DFT results

transition-state theory on r2SCAN+rVV10 gives methoxo(methyl)bis(methylcyclopentadienyl)hafnium adsorbed on a full inhibitor layer of trimethoxy(propyl)silane (bound by Si(nPr)(OMe)3 → SiC6H15O3* + ½ H2; 1.9 per nm²) on clean Ru(0001) (at a gas pressure of 10 Pa, in a 1.57 nm² simulation cell) (remark: not checked against measurements; with estimated vibrations) a log10 of the equilibrium fractional coverage by the intact molecule at 250 °C, ignoring reactions of -8.0. r2SCAN+rVV10//PBE0-D3(BJ) predicts that the gas-phase reaction Al(C2H5)F2 → Al(C2H5)F + F (remark: not checked against measurements) has a reaction enthalpy ΔrH at T = 298 K of 650.0 kJ/mol. HSE06 on r2SCAN geometries gives a metal with a share of the trapped electrons at an O vacancy holding one H (charge -1; with two electrons trapped on metals) in amorphous In-Ga-Zn oxide (In:Ga:Zn = 4:1:1) (remark: such values missed their lab check, which had only other elements; a learned potential made the glass; most sites may ionize in a larger cell; some sites aren't minima in HSE06; some sites include a lasting rearrangement of the glass; most sites are probably less stable than at charge +1) an unsigned ¹¹⁵In QCC (C_Q), avg. of the 3 sites with In–O CN of 5 of 204 MHz. DD-RSH-CAM gives Ir on the In site in bixbyite In2O3 (#206) (site 8a, first coordination shell 6 × O, average site–O distance 2.18 Å) a nearest-neighbour Ir–O distance, charge state 0 of 2.08 angstrom and a distance of the Ir atom from the lattice site, charge 0 of 0.00 angstrom. r2SCAN+rVV10 gives Zn-doped rutile TiO2 with 1 Zn replacing Ti and 1 O vacancy per 12 formula units (lowest in energy of the configurations tested, no applied stress, space group Pm) (remark: not checked against measurements) a normalised weight w_O at the valence band edge of 0.97, a relative contribution of Ti orbitals to the CB edge of 0.95 and a relative contribution of O orbitals to the CB edge of 0.05. r2SCAN meta-GGA gives the V_Ta–Cl complex in TaN (#189) (lowest-energy Ta site, Cl coordinated by 1 Ta and 6 N, vacancy formation energy included, Cl from HCl with H2 released, Ta referenced to the pure element) (remark: not checked against measurements) a solution energy E_sol excluding zero-point energy of 7.12 eV and a solution energy E_sol including zero-point energy of 7.13 eV. LAK on r2SCAN geometries predicts that an O atom (bonded to 1 Ga and 2 Zn; to 1 Ga and 3 Zn without the defect; 3.26 Å from the defect) at an O vacancy (charge +2; the missing O was bonded to 1 In, 1 Ga and 2 Zn; nearest metals Zn at 2.3 Å, Zn at 2.3 Å, Ga at 2.9 Å, Ga at 3.2 Å and In at 3.7 Å) in non-crystalline In–Ga–Zn oxide with [In]:[Ga]:[Zn] = 4:2:3 (remark: such values missed their lab check; a learned potential made the glass; includes a lasting rearrangement of the glass) has a C_Q(¹⁷O) of 4.73 MHz. rev-vdW-DF2 gives BH/Co(0001) a Bader net charge Q_ads of -0.08 e, an adsorption-induced work function shift Δφ for a surface area of 0.85 nm² per adsorbate of 0.07 eV and a highest unscaled harmonic adsorbate frequency ω_max of 2527 cm-1.